First-principles data

With PET-MAD corrected by r2SCAN+rVV10, by classical dynamics, we obtain for Sr2SnF6 (C2/m) (remark: the mean slope of a curved Arrhenius plot) an activation energy of F's diffusion in the perfect crystal, in dynamics under a potential corrected by DFT of 0.33 eV.
Calculations on Tl2Sr3Pb2F12 (C2/m) (element: F, temperature: 800, vacancies: 0) with PET-MAD corrected by r2SCAN, by classical dynamics (remark: the mean slope of a curved Arrhenius plot) yield an activation energy of F's diffusion in the perfect crystal, in dynamics under a potential corrected by DFT of 0.72 eV.